Simulation summary

mBJ+SOC gives aluminum selenide (I4_1md) an average electron effective mass of 0.44 m0. HSE06+D3(BJ) predicts that C2Br3N (P2_1/c) (at 1.5 GPa) has an average electron effective mass of 2.05 m0.